First-principles data

Boltzmann equation in r2SCAN predicts that Be2Se3Zn (Cc) has a share of the lattice thermal conductivity that is tunnelling between modes at 300 K by the Boltzmann equation in r2SCAN of 0.63 %, a ratio of the best direction's lattice thermal conductivity to the worst's at 300 K by the Boltzmann equation in r2SCAN of 1.16, a lattice thermal conductivity in its worst direction at 300 K by the Boltzmann equation in r2SCAN of 17.58 W/(m K), a mean width of the phonons, as a share of their frequency, at 300 K by the Boltzmann equation in r2SCAN of 0.55 % and a mean lattice thermal conductivity at 300 K by the Boltzmann equation in r2SCAN of 19.31 W/(m K).
Boltzmann equation in r2SCAN gives InO(OH) (Pmn21) a share of the lattice thermal conductivity that is tunnelling between modes at 300 K by the Boltzmann equation in r2SCAN of 0.79 %, a ratio of the best direction's lattice thermal conductivity to the worst's at 300 K by the Boltzmann equation in r2SCAN of 1.72, a lattice thermal conductivity in its worst direction at 300 K by the Boltzmann equation in r2SCAN of 13.10 W/(m K), a mean width of the phonons, as a share of their frequency, at 300 K by the Boltzmann equation in r2SCAN of 1.35 % and a mean lattice thermal conductivity at 300 K by the Boltzmann equation in r2SCAN of 17.25 W/(m K).
Boltzmann equation in r2SCAN+rVV10 gives ordered Mg0.25Zn0.75Te (I-42m) a share of the lattice thermal conductivity that is tunnelling between modes at 300 K by the Boltzmann equation in r2SCAN of 0.71 %, a ratio of the best direction's lattice thermal conductivity to the worst's at 300 K by the Boltzmann equation in r2SCAN of 1.03, a lattice thermal conductivity in its worst direction at 300 K by the Boltzmann equation in r2SCAN of 12.75 W/(m K), a mean width of the phonons, as a share of their frequency, at 300 K by the Boltzmann equation in r2SCAN of 1.03 % and a mean lattice thermal conductivity at 300 K by the Boltzmann equation in r2SCAN of 13.02 W/(m K).
Boltzmann equation in r2SCAN+rVV10 predicts that As2O6Sr (P63/mcm) has a share of the lattice thermal conductivity that is tunnelling between modes at 300 K by the Boltzmann equation in r2SCAN of 2.48 %, a ratio of the best direction's lattice thermal conductivity to the worst's at 300 K by the Boltzmann equation in r2SCAN of 2.22, a lattice thermal conductivity in its worst direction at 300 K by the Boltzmann equation in r2SCAN of 8.64 W/(m K), a mean width of the phonons, as a share of their frequency, in r2SCAN with dispersion forces at 300 K of 0.9 % and a mean lattice thermal conductivity in r2SCAN with dispersion forces at 300 K of 15.69 W/(m K).
Boltzmann equation in r2SCAN predicts that HgSe3Zn2 (Cc) has a share of the lattice thermal conductivity that is tunnelling between modes at 300 K by the Boltzmann equation in r2SCAN of 8.85 %, a ratio of the best direction's lattice thermal conductivity to the worst's at 300 K by the Boltzmann equation in r2SCAN of 1.30, a lattice thermal conductivity in its worst direction at 300 K by the Boltzmann equation in r2SCAN of 1.36 W/(m K), a mean width of the phonons, as a share of their frequency, at 300 K by the Boltzmann equation in r2SCAN of 3.26 % and a mean lattice thermal conductivity in r2SCAN at 300 K of 1.59 W/(m K).
Boltzmann equation in r2SCAN+D4 predicts that SSiTe (P21/c) has a share of the lattice thermal conductivity that is tunnelling between modes at 300 K by the Boltzmann equation in r2SCAN of 3.10 %, a mean lattice thermal conductivity at 300 K by the Boltzmann equation in r2SCAN of 1.82 W/(m K), a mean width of the phonons, as a share of their frequency, in r2SCAN with dispersion forces at 300 K of 1.3 %, a lattice thermal conductivity in its worst direction at 300 K by the Boltzmann equation in r2SCAN of 0.67 W/(m K) and a ratio of the lattice thermal conductivity in r2SCAN with dispersion forces at 300 K in the best direction to that in the worst of 4.65.
Boltzmann equation in r2SCAN predicts that CdGaNO (Pca21) has a share of the lattice thermal conductivity that is tunnelling between modes at 300 K by the Boltzmann equation in r2SCAN of 1.17 %, a ratio of the best direction's lattice thermal conductivity to the worst's at 300 K by the Boltzmann equation in r2SCAN of 1.38, a lattice thermal conductivity in its worst direction at 300 K by the Boltzmann equation in r2SCAN of 12.17 W/(m K), a mean width of the phonons, as a share of their frequency, at 300 K by the Boltzmann equation in r2SCAN of 0.95 %, a mean lattice thermal conductivity at 300 K by the Boltzmann equation in r2SCAN of 14.00 W/(m K) and a mean lattice thermal conductivity in r2SCAN at 300 K in grains of 20 nm of 4.05 W/(m K).
Boltzmann equation in r2SCAN predicts that Ge2LiN3 (Cmc21) has a share of the lattice thermal conductivity that is tunnelling between modes at 300 K by the Boltzmann equation in r2SCAN of 0.00 %, a ratio of the best direction's lattice thermal conductivity to the worst's at 300 K by the Boltzmann equation in r2SCAN of 1.47, a lattice thermal conductivity in its worst direction at 300 K by the Boltzmann equation in r2SCAN of 42.07 W/(m K), a mean width of the phonons, as a share of their frequency, at 300 K by the Boltzmann equation in r2SCAN of 0.40 % and a mean lattice thermal conductivity in r2SCAN at 300 K of 52.5 W/(m K).